Computed values

formula	symmetry	theory	result
Co<sub>21</sub>W<sub>2</sub>B<sub>6</sub>	Fm-3m	r²SCAN	mean atoms-in-molecules (AIM) basin volume for W 14.0 Å^3; mean atoms-in-molecules (AIM) basin volume for Co 10.0 Å^3; mean atoms-in-molecules (AIM) basin volume for B 7.3 Å^3
TaNbFe	Ima2	r²SCAN	mean atoms-in-molecules (AIM) basin volume for Ta 17.0 Å^3; mean atoms-in-molecules (AIM) basin volume for Nb 15.8 Å^3; mean atoms-in-molecules (AIM) basin volume for Fe 14.6 Å^3
double perovskite WFeCa<sub>2</sub>O<sub>6</sub>	P2<sub>1</sub>/c	r2SCAN+U	mean atoms-in-molecules (AIM) basin volume for Ca 11.4 Å^3; mean atoms-in-molecules (AIM) basin volume for Fe 9.2 Å^3; mean atoms-in-molecules (AIM) basin volume for W 8.4 Å^3; mean atoms-in-molecules (AIM) basin volume for O 12.9 Å^3
Ni<sub>9</sub>Ba<sub>2</sub>B<sub>6</sub>	R-3c	r²SCAN	mean atoms-in-molecules (AIM) basin volume for Ba 22.9 Å^3; mean atoms-in-molecules (AIM) basin volume for Ni 12.1 Å^3; mean atoms-in-molecules (AIM) basin volume for B 8.6 Å^3